DFT results

InCrGaF$_{6}$ [C2], neutral interstitial In (In$_{\mathrm{i}}$), simulation box of 27 atoms by r2SCAN+rVV10 -> total magnetization of the cell 11 Bohr magnetons, maximum local spin moment 3.240 Bohr magnetons
chalcopyrite zinc silicon arsenide, Hf substituting for Zn (Hf$_{\mathrm{Zn}}$), with 25% hafnium by r2SCAN (remark: doubtful: the moment doesn't fit the electron count, so bands are partly filled on this k-mesh) -> total magnetization of the cell 1.459 Bohr magnetons, maximum local spin moment 0.575 Bohr magnetons
red lead [P4$_{2}$/mbc], As substituting for O (As$_{\mathrm{O}}$) (site 2 of 2), sublattice concentration 1/16 by LDA -> total magnetization of the cell 0.995 Bohr magnetons, maximum local spin moment 0.263 Bohr magnetons
H$_{3}$CuZnO$_{3}$Cl [P2$_{1}$/m], neutral H monovacancy (V$_{\mathrm{H}}$) (site 1 of 2), simulation box of 36 atoms by r2SCAN+D3(BJ) -> total magnetization of the cell 3 Bohr magnetons, maximum local spin moment 0.691 Bohr magnetons
FrOsF$_{6}$ [R$\bar{3}$], neutral F monovacancy (V$_{\mathrm{F}}$), simulation box of 24 atoms by r2SCAN (remark: doubtful: the run may have ended in a false, metastable or unconverged electronic or spin state) -> total magnetization of the cell 8 Bohr magnetons, maximum local spin moment 2.281 Bohr magnetons
TlTaF$_{6}$ [R$\bar{3}$], Cd substituting for Tl (Cd$_{\mathrm{Tl}}$), sublattice concentration 1/4 by TASK -> total magnetization of the cell 1 Bohr magnetons, maximum local spin moment 0.476 Bohr magnetons
Sn$_{2}$BiTaO$_{6}$ [R3], Ga substituting for Sn (Ga$_{\mathrm{Sn}}$) (site 2 of 2), sublattice concentration 1/8 by PBEsol -> total magnetization of the cell 1 Bohr magnetons, maximum local spin moment 0.710 Bohr magnetons
NbTeBr$_{3}$ [P2/c], neutral Nb monovacancy (V$_{\mathrm{Nb}}$), simulation box of 40 atoms by rVV10 -> total magnetization of the cell 1 Bohr magnetons, maximum local spin moment 0.309 Bohr magnetons